First-principles data

1. amorphous gallium-zinc oxide (1:1 Ga:Zn), O atom (bonded to 1 Ga and 2 Zn; 3.09 Å from the defect) at interstitial H (charge -1; as H on metal; nearest metals Zn at 1.7 Å, Zn at 1.9 Å, Ga at 2.4 Å, Ga at 3.2 Å and Zn at 3.3 Å): DFT-r2SCAN (remark: such values missed their lab check; a learned potential made the glass; usually not the lowest form at this charge) C_Q (e²qQ/h) of ¹⁷O -3.24 MHz, η (EFG) 0.88
2. Si (001) (2×1 phase, H-capped elsewhere), band of the rock of CH3 bonded to Ge (2 modes per cell) at the reacting site after the step SiH3CH3(g) → SiH3* + CH3* (at the two atoms of one dimer (bare Ge and bare Ge)), 2.4 nm² cell: DFT-PBEsol (remark: not checked against measurements; the product may have lower forms) infrared band strength per cell for out-of-plane polarisation 0.2 km/mol
3. aqueous cleavage of the Si-N bond of SiH-NH at a corner of the cage Si4(NH)6, whose other corners bear H (a cluster model of silicon nitride) by acid hydrolysis with H3O⁺, 3 further explicit waters, etchant at 1 mol/L, associative path: B3LYP-D4/C-PCM (remark: this method missed its lab check; rough, as its top isn't a saddle; ωB97M-V's Si-N barriers are far below those from measured etch rates) increase in Gibbs energy at 25 °C across the pair of points setting the barrier in ωB97M-V 12.6 kJ mol⁻¹
4. gas-phase ion-pair formation e⁻ + Sn(dmamp) → Sn⁻ + dmamp⁺ (rearranged) + e⁻, dmamp: 1-dimethylamino-2-methyl-2-propoxo: PBE0-D3(BJ)//ωB97X-D3(BJ) (remark: not checked against measurements) thermodynamic threshold (T = 0 K) 7.18 eV
5. gas-phase abstraction reaction of Cl atoms with SiH₂I₂ to give SiHI₂ and HCl: ωB97M-V//ωB97X-D3(BJ) Eckart transmission coefficient for the highest-energy transition state at 100 °C 1, Eckart transmission coefficient for the highest-energy transition state at 200 °C 1, Eckart transmission coefficient for the highest-energy transition state at 300 °C 1, Eckart transmission coefficient for the highest-energy transition state at 400 °C 1
6. InGaZnO₄ in the amorphous phase, 10 non-hydroxyl O atoms (those within 4 Å of the defect) at interstitial H (charge -1; as a hydroxyl; nearest metals Zn at 2.4 Å, Zn at 2.6 Å, In at 2.8 Å, In at 2.8 Å and In at 2.9 Å): DFT-r2SCAN (remark: not checked against measurements; a learned potential made the glass; it may ionize in a larger cell; metals trap two of the electrons, and in HSE06 such forms are almost never as stable as charge +1; without the cell's charged background, about 0.2 eV higher per unit of positive charge) initial-state contribution to the mean oxygen 1s binding-energy shift from the same atoms in the absence of the defect 0.00 eV
7. gas-phase reaction GaH2(OEt) → GaH2(OH) + C2H4: transition-state theory on ωB97M-V//PBE0-D3(BJ) (remark: not checked against measurements) log10 of the high-pressure-limit rate constant in s⁻¹ at 200 °C -15.8, log10 of the high-pressure-limit rate constant in s⁻¹ at 300 °C -10.7, log10 of the high-pressure-limit rate constant in s⁻¹ at 400 °C -7.1
8. first transition state in the aqueous cleavage of the B-O bond of B(OH)2-OSi(OH)3 (a cluster model of borosilicate glass) by water (helped by NH4⁺), 3 further explicit waters, etchant at 1 mol/L, associative path; at this point: B-O forms: B3LYP-D4/C-PCM B–O_LG distance (LG: leaving group) 1.395 Å, absolute value of the imaginary frequency 228 1/cm, length of the forming B–O bond 2.011 Å, entering group–reaction centre–leaving group angle 101 deg
9. methylated a-SiO₂ (SiOCH model) with 2.8 Si-CH₃ and 1.4 OH per nm², reaction O-H* + AsH3 → O-AsH2* + H2, 1.45 nm² cell, gas at 10 Pa: transition-state theory on rev-vdW-DF2//r²SCAN+rVV10 (remark: this method missed its lab check on sticking probabilities; one patch of a glass that a learned potential made; the slab may have a lower form) lg(r_net / s⁻¹) per site, competing pathways excluded, T = 150 °C -24.2, lg(r_net / s⁻¹) per site, competing pathways excluded, T = 250 °C -19.5, lg(r_net / s⁻¹) per site, competing pathways excluded, T = 350 °C -16.2, lg(r_net / s⁻¹) per site, competing pathways excluded, T = 450 °C -13.8
10. an isolated pair of neutral Be and Cl atoms, lowest electronic state found, head-on collision, by centre-of-mass energy: scalar-relativistic LDA (remark: not checked against measurements) minimum interatomic separation R_min in a collision at 1000 eV 0.264 Å, minimum interatomic separation R_min in a collision at 3000 eV 0.1423 Å
11. the first transition state in the aqueous cleavage of the Si-N bond of Si(NH2)2(OH)-NH2 (a cluster model of silicon nitride) by HF, 3 further explicit waters, etchant at 1 mol/L, associative path; at this point: Si-F forms: B3LYP-D4/C-PCM Si–N_LG distance (LG: leaving group) 1.707 Å, absolute value of the imaginary frequency 87 1/cm, length of the forming Si–F bond 2.591 Å, entering group–reaction centre–leaving group angle 77 deg
12. amorphous HfO2 with 6.7 OH per nm², CF3C2H4SH adsorbed, 1.19 nm² cell: ωB97M-V//r²SCAN+rVV10 (remark: not checked against measurements; one patch of a glass that a learned potential made) adsorption energy for molecular (undissociated) adsorption, negative if favourable -1.17 eV
13. polar orthorhombic HfO₂ (space group 29) with a cation-site Zr fraction of 75%, stress-free, one quasi-random Zr24Hf8O64 cell: DFT (LDA) mean static relative permittivity at constant strain 23.6, static dielectric constant along the long a axis at fixed strain 20.7, clamped static relative permittivity along b 26.0, static dielectric constant parallel to the polarization axis c at constant strain 24.2
14. CF₃ + O channel of gas-phase CF₃O dissociation, parent molecule: trifluoromethoxy radical: CCSD(T)//ωB97X-D3(BJ) (remark: not checked against measurements) BDE at 0 K 4.15 eV
15. Ir(CH₂CHCH₂)(CO)₃* dissociation into Ir(CO)₃* and CH₂CHCH₂* on Ir(211): harmonic transition-state theory on rev-vdW-DF2 (remark: this method missed its lab check on barriers; it probably has a faster way to split) log10 k_fwd (s⁻¹) at 200 °C 10.8, log10 k_fwd (s⁻¹) at 300 °C 11.2, log10 k_fwd (s⁻¹) at 400 °C 11.5, log10 of the site-normalized backward rate constant in s⁻¹ at unit coverages, 300 °C -11.6, log10 of the reactive uptake coefficient per gas-surface collision at T = 300 °C 0.0
16. clean α-Al₂O₃(0001), surface Al atom (bonded to 3 O and H; 0.4 Å above the adsorbate-free surface's top heavy atom) beside intact adsorbed SiH2I2, coverage 0.73 per nm²: r²SCAN ΔSCF on r²SCAN+rVV10 geometries (remark: its lab check passed, but had no case like this; at best metastable, as a reacted form is lower) Al 2p3/2 core-level shift with respect to the substrate line 0.48 eV, ΔBE_initial(Al 2p3/2) vs. substrate peak 0.41 eV, Al 2p3/2 core-level shift from the substrate line (final-state part only) 0.07 eV
17. amorphous WO3 with 4.1 OH per nm² (a model of tungsten's native oxide), reaction MoO2Cl2 → MoO2Cl* + Cl*, 1.46 nm² cell, gas at 10 Pa: transition-state theory on ωB97M-V//r²SCAN+rVV10 (remark: r2SCAN+rVV10 missed its lab check on sticking probabilities; one patch of a glass that a learned potential made; the product can fall back, so it assumes a further step that takes 1 s; the saddle may be that of another motion; with estimated vibrations) lg(r_net / s⁻¹) per site, competing pathways excluded, T = 150 °C -7.6, lg(r_net / s⁻¹) per site, competing pathways excluded, T = 250 °C -8.8, lg(r_net / s⁻¹) per site, competing pathways excluded, T = 350 °C -9.6, lg(r_net / s⁻¹) per site, competing pathways excluded, T = 450 °C -10.2
18. phenol adsorbed on bare anatase TiO2(101), coverage 0.86 per nm², intact: ωB97M-V//r²SCAN+rVV10 binding energy to the surface (negative if bound) -1.23 eV
19. asymmetric 52.2° grain boundary (5 -11 3)/(-5 -9 7) (Σ31) in fcc Rh: PBEsol + Landauer transport (remark: the same calculation in r2SCAN missed its lab check) ASR (area-specific resistance) 0.407 fΩ m², 1 − T̄ for electrons incident from the (5 1̄1 3) grain (T̄ = mean transmission probability) 49.4 %, 1 − T̄ for electrons incident from the (5̄ 9̄ 7) grain (T̄ = mean transmission probability) 47.2 %, Landauer–Büttiker conductance per unit area 1.188 ×10¹⁵ S/m²
20. amorphous 3:1:1 indium-gallium-zinc oxide, O atom (bonded to 2 In and 1 Ga at 1.83 to 2.12 Å), defect-free, quenched sample 3: DFT-r2SCAN (remark: such values missed their lab check; a learned potential made the glass) C_Q (e²qQ/h) of ¹⁷O 4.47 MHz, η (EFG) 0.03
21. graphite cut parallel to the (0001) plane, one impact of a neutral 5 eV Ar atom, incident at 60° from the normal, on a line that passes 1.38 Å from C at the top and 1.31 Å from C at the top, slab at 0 K: r²SCAN molecular dynamics (remark: the total energy wasn't well conserved; one trajectory, not a mean) highest single-atom carbon recoil energy in the target 0.22 eV
22. coherent, periodic multilayer of rock-salt-type MgO and CaO with layers parallel to (001), 1 and 1 cation planes in turn, stress-free, space group P4/mmm: DFT-PBEsol (remark: not checked against measurements) computed bandgap 3.3 eV
23. amorphous In-Ga-Zn oxide (In:Ga:Zn = 4:1:1), Ga atom (with a share of the trapped electrons; neighbours O at 1.94, 1.97, 2.01 and 2.02 Å; nearest metal In at 2.77 Å; 4.69 Å from the defect) at interstitial H (charge -1; as a hydroxyl; nearest metals In at 2.6 Å, In at 2.6 Å, Zn at 2.7 Å, In at 2.8 Å and In at 2.8 Å): LAK on r²SCAN geometries (remark: such values missed their lab check; a learned potential made the glass; metals trap two of the electrons, and in HSE06 such forms are almost never as stable as charge +1) gallium-71 quadrupolar coupling C_Q 17.5 MHz, η (EFG) 0.17
24. bare Pt(111), MoCl5 adsorbed on a full inhibitor layer of acetylacetone (enol) (bound by Hacac → C5H7O2* + ½ H2; 2.4 per nm²), less one molecule per cell,, 1.67 nm² cell: transition-state theory on r²SCAN+rVV10 (remark: not checked against measurements; with estimated vibrations) Arrhenius activation energy Ea,des for desorption of the intact molecule, T = 400 °C 3.09 eV, log10 of the pre-exponential for desorption of the adsorbed molecule without reaction, in s⁻¹, at 400 °C 18.2, log10(k_des/s⁻¹) for molecular desorption at 250 °C -11.6, log10(k_des/s⁻¹) for molecular desorption at 400 °C -5.0, log10(k_des/s⁻¹) for molecular desorption at 550 °C -0.8